Simulation summary

Formula & Space group & Case & Theory & Remark & Result \\
\hline
a-Al$_2$O$_3$ slab with 7.2 surface OH per nm² & - & WCl5 adsorbed on a full inhibitor layer of acetylacetone (enol) (bound by Hacac + OH* → C5H7O2* + H2O; 3.6 per nm²), 1.11 nm² periodic slab, gas held at 10 Pa & transition-state theory on r2SCAN+rVV10 & not checked against measurements; one patch of a glass that a learned potential made; the slab has a lower form; with estimated vibrations & log10 of the equilibrium fractional coverage by the intact molecule, ignoring reactions (400 °C) -8.7 \\
the aqueous equilibrium [Sn(OH)6]²⁻ + C2H2O4 ⇌ [Sn(C2O4)(OH)4]²⁻ + 2 H2O & - & ligand, in any protonation state: oxalate & ωB97M-V/SMD//B3LYP-D4 with no outer waters & not checked against measurements, and ωB97M-V/SMD's mean absolute error on binding constants is 8.1 log units & log10 of the equilibrium constant at 25 °C 23.4; standard Gibbs energy of reaction at 25 °C -133.6 kJ/mol \\
bare TiN(100) surface & - & intact adsorbed BF3, surface coverage 0.86 nm⁻² & r2SCAN on r2SCAN+rVV10 geometries & - & work function with the adsorbate 3.46 eV \\
Cl-covered InP(110) at a coverage of 1.4 Cl atoms/nm², starting from the clean surface & - & A = 1.47 nm² per surface cell & HSE06//r2SCAN+rVV10 & r2SCAN+rVV10 missed its lab check on level shifts & highest occupied level of the slab's upper half (relative to vacuum) -6.04 eV; lowest unoccupied level of the slab's upper half (relative to vacuum) -4.20 eV \\
W (110), bare & - & reaction [C2H5O]* + Hf(NMe2)4 → NMe2* + [C2H5O]Hf(NMe2)3 (Hf(NMe2)4 = tetrakis(dimethylamido)hafnium) at a full inhibitor layer of ethanol (bound by EtOH → C2H5O* + ½ H2; 6.7 per nm²), less one molecule per cell,, slab cell with a surface area of 1.48 nm² & rev-vdW-DF2//r2SCAN+rVV10 & not checked against measurements; from a constrained structure, not a true saddle; its electronic state is in doubt; the reference layer relaxed to a lower form & activation barrier (from the adsorbed state) 3.71 eV \\
NbPt3 & P21/m & r2SCAN structure, axes a < b < c & HSE06 & - & mean Fermi velocity 4.64 ×10⁵ m/s \\
surface reaction cyclo[CH$_2$CH$_2$CH$_2$CH$_2$CH$_2$CH$_2$CH$_2$CH$_2$](ads) → cyclo[CH$_2$CH$_2$CH$_2$CH$_2$CH$_2$CH$_2$CH$_2$CH](ads) + H(ads) on Cu(111) & - & - & RPBE//rev-vdW-DF2 & not checked against measurements & reaction energy (each species adsorbed separately) 1.31 eV \\
B1 P1 & F$\bar{4}$3m, No. 216 & substitutional Cd solute on the B site at a coherent (111) twin boundary, rotation twin, q = -1, ΔE = E(defect at twin) − E(defect in bulk on the polar fault's lower-energy side) & PBEsol on rescaled r2SCAN geometries (VASP) & not checked against measurements; uncertain by about 0.005 eV from the potential step across the fault & site energy (1.0 Å from the fault's middle towards the anion face, in hexagonal stacking) -0.191 eV; site energy (1.6 Å from the fault's middle towards the cation face, in cubic stacking) -0.174 eV \\
loss of NH$_2$ from ZnH(NH$_2$) to give ZnH in the gas phase & - & - & CCSD(T)//ωB97X-D3(BJ) & not checked against measurements & bond dissociation energy at 0 K 3.74 eV \\
CNH$_2$(ads) → CNH(ads) + H(ads) on the Co(0001) surface & - & - & optB88-vdW//rev-vdW-DF2 & not checked against measurements & reaction energy (each species adsorbed separately) 0.18 eV \\
solid Mo(C11H19N2)3(NMe2) (C11H19N2 has SMILES CC(C)(C)c1cc(C(C)(C)C)[n-]n1) & - & molecular crystal, P$\bar{1}$, Z = 2 (primitive cell), ordered model of the disordered structure & PBE0-D4//rev-vdW-DF2 & the same calculation in rev-vdW-DF2 missed its lab check on differences between like compounds & static sublimation energy (no vibrations) 134.3 kJ/mol; sublimation enthalpy at 298 K (estimated as the static energy minus 2RT) 129.3 kJ/mol; D4 dispersion part of the static sublimation energy 173.5 kJ/mol \\
(100)-(2×1) Si$_{0.5}$Ge$_{0.5}$ with one Cl on each dimer atom & - & etch step (*Si)SiCl3 + *Ge-Cl → *Si-*Ge + SiCl4(g), where the two that stay were already bonded before the step (SiCl4 leaving, with a neighbour's Cl; once the site has reacted with 2 HCl), A = 1.22 nm² per surface cell & r2SCAN+rVV10 & includes the strain of a crowded layer; one random arrangement of the alloy & Si-Cl distance at the transition state (a bond that the reaction forms) 2.34 Å; Ge-Cl distance at the transition state (a bond that the reaction breaks) 2.33 Å; Si-Si distance at the transition state (a bond that the reaction breaks) 3.41 Å; lower bound on the transition state's imaginary frequency 118 cm-1 \\
amorphous SiO$_2$ surface bearing 4.1 OH per square nanometre & - & etch step (*O)3SiF + H2O(g) → (*O)2SiF(OH) + *OH (H2O breaking the Si-O back bond), initial Si site coordination: 1 F at 1.59 Å + 3 O at 1.60/1.63/1.63 Å, A$_{cell}$ = 1.45 nm² & transition-state theory on RPBE//r2SCAN+rVV10 & r2SCAN+rVV10 missed its lab check on barriers; one patch of a glass that a learned potential made; one site of one small amorphous model; the reference surface relaxed to a lower form; the surface is metastable, as it has a lower form & log10 of the rate of crossing the barrier in s⁻¹ (from the gas at 1 Torr, per free site, 250 °C) -9.5; log10 of the rate of crossing the barrier in s⁻¹ (from the gas at 1 Torr, per free site, 600 °C) -5.1; log10 of the rate constant of crossing the barrier in s⁻¹ (from the adsorbed state, 25 °C) -12.3; log10 of the rate constant of crossing the barrier in s⁻¹ (from the adsorbed state, 250 °C) -2.0; log10 of the rate constant of crossing the barrier in s⁻¹ (from the adsorbed state, 600 °C) 3.4 \\
F absorbed interstitially just under the Al-terminated (001) surface of CuAl$_2$ (θ phase) & - & 5.5 F/nm² adlayer (4 per cell), weakest-bound atom placed in its most stable position 2.15 to 5 Å beneath the surface, all others adsorbed & rev-vdW-DF2 & - & vibrational frequency of F in the fixed host (lowest of three modes) 126 cm⁻¹; vibrational frequency of F in the fixed host (middle of three modes) 166 cm⁻¹; vibrational frequency of F in the fixed host (highest of three modes) 496 cm⁻¹ \\
electron-impact fragmentation of SnH(SiH$_3$) gas into the positive ion SnH⁺ and the negative ion SiH$_3$⁻ & - & - & ωB97M-V//ωB97X-D3(BJ) & not checked against measurements & thermochemical threshold energy at 0 K 8.01 eV \\
gaseous GeI4 & - & - & PBE0-D3(BJ) & - & Ge-I distance (centre to ligand) 2.504 Å; intrinsic atomic orbital charge on the central Ge 0.35 e; Bader charge on the central Ge 1.04 e \\
gaseous RhI4 & - & name: rhodium tetraiodide & CCSD(T)//ωB97X-D3(BJ) & not checked against measurements & vertical ionization energy 8.49 eV \\
gas-phase ion-pair formation e⁻ + PMe2 → PMe⁺ + CH3⁻ + e⁻ & - & - & B2GP-PLYP-D3(BJ)//ωB97X-D3(BJ) & not checked against measurements & thermochemical threshold energy at 0 K 11.68 eV \\
amorphous InGaZnO4 & - & O atom (neighbours Ga at 1.84 Å (which has 3 O), Zn at 1.97 Å (4 O), In at 2.15 Å (4 O); 2.6 Å from the defect) at an O vacancy holding one H (charge 0; as H on metal; the missing O was bonded to 1 Ga and 2 Zn; nearest metals Ga at 1.7 Å, Zn at 2.1 Å, In at 2.6 Å, Zn at 3.0 Å and Zn at 3.4 Å) & r2SCAN & a learned potential made the glass; this form is never the stable one in HSE06 & net s spin on the atom (in its PAW sphere) 0.009 electrons; net p spin on the atom (in its PAW sphere) 0.087 electrons \\
Nb$_2$O$_5$ in non-crystalline form & - & one He atom, site of lowest insertion energy in one supercell, nearest atom of the unperturbed glass 2.65 Å from its center, tightest contact He–O 2.68 Å & r2SCAN+rVV10 & not checked against measurements; a learned potential made the glass & solution energy (from the free gas, negative if bound) 0.00 eV; zero-point correction to the solution energy 0.03 eV \\
a free-standing (-111) film of 6 cation layers cut from monoclinic (P21/c) ZrO2 & - & bare, doped with 2 Y for Zr and 1 O vacancy per 44 Å² cell, dopants in the second cation layer & one-shot HSE06 on r2SCAN+rVV10 orbitals and geometries & the same calculation in r2SCAN+rVV10 missed its lab check & segregation energy from the film's middle (negative if favorable) -0.249 eV per Y \\
water-solvated [InCl$_2$(OH)(H$_2$O)$_3$] complex & - & oct., spin mult. 1 & B3LYP-D4/C-PCM with no outer waters & - & O-H bond length of the most positive H 0.973 Å; zero-point energy 229.2 kJ/mol; coordination number of In 6 \\
F on O's site in a stack of amorphous SiO2 between TaN(001) electrodes with 4.0 more O per nm² & - & 2.5 Å from the electrode's outer plane at interface 1, at a site bonded to 1 Si + 1 Ta, 8.0×10¹³ per cm² & LAK & one site in one model & number of Bader electrons that the electrode gains from the defect 0.53; Bader charge of the F atom -0.89 e \\
PbTiO$_3$ in its perovskite form & - & coherently strained (001) film, biaxial ε$_∥$ = -3%, P4mm symmetry & PBEsol & not checked against measurements; functionals give different forms of the perovskite cell & lowest zone-center optical phonon (20-atom cell, no LO-TO splitting) 51 cm-1; highest zone-center optical phonon (20-atom cell, no LO-TO splitting) 829 cm-1 \\